| crystal | space group | system | theory | result |
|---|---|---|---|---|
| Li2Ag8Be5Ge4SiS20 | C2, #5 | Ge-site Ga | the study of a defect (r²SCAN, against HSE06's band edges) | defect's formation energy in mid-gap, under the growth that favours it 0.02 eV |
| Sr4Ti3Nb2O15 | R-3m | - | DFT (r2SCAN) | formation energy -3.30 eV per atom |
| PdSn7Si16O48 | P2, #3 | - | DFT (r2SCAN) | volume 12.0 Å³ per atom |
| LuInZr2N2 | P63/mmc, #194 | (10-12) slab | DFT (r2SCAN) | surface energy 1.64 J/m² |
| Sr14Ni7O27 | Immm | - | DFT (r2SCAN) | volume 12.9 Å³ per atom |
| LaTiN2 | P4/nmm, #129 | - | DFT (r2SCAN) | volume 14.4 Å³ per atom |
| Mg5Al2Te8 | I-4m2 | - | r²SCAN+rVV10 | formation energy -0.84 eV per atom |
| AcFeO3 | Pm-3m, #221 | - | DFT (r2SCAN) | bulk modulus 184 GPa |
| K2BaCaH6 | P21/c, #14 | - | DFT (r2SCAN) | formation energy -0.43 eV per atom |
| WOTe7Cl5 | Pcca, #54 | - | r²SCAN+rVV10 | net magnetic moment 0.00 μB per atom |
| RbCa23BiZr3O32 | Amm2, #38 | - | r²SCAN0 | formation energy -3.12 eV per atom |
| SrLaAlGeO6 | I-4 | - | DFT (r2SCAN) | net magnetic moment 0.00 μB per atom |
| laurionite-type Ba(OH)I | - | - | hybrid DFT (HSE06) | calculated band gap 5.27 eV |
| Pb2AcIBrF5 | C2 | - | r²SCAN+rVV10 | volume 19.9 Å³ per atom |
| Mg3HgO2F4 | Cmcm, #63 | - | hybrid DFT (HSE06) | calculated least direct gap 5.48 eV; density 4.32 g/cm³; energy above competing phases -2 meV/atom |
| V2Ge2N | P63/mmc, #194 | - | DFT (r2SCAN) | net magnetic moment 0.00 μB per atom |